{"formula": "orthorhombic ordered Cd0.5Mg0.25Zn0.25Te", "sg": "Fmm2, no. 42", "xc": "PET-OMat-S (machine-learned potential)", "energy per atom referenced to the I-4 atomic arrangement [meV per atom]": 0.939}
{"formula": "orthorhombic HgIn2Te4", "sg": "Fmm2, no. 42", "xc": "DFT-PBEsol", "energy per atom referenced to the I-4 atomic arrangement [meV per atom]": -0.356}
{"formula": "orthorhombic AgCuIn2Se4", "sg": "Ama2, no. 40", "xc": "hybrid DFT (HSE06)", "remark": "doubtful: it includes the strain energy of another functional's geometry", "energy per atom referenced to the I-4 atomic arrangement [meV per atom]": 44.08}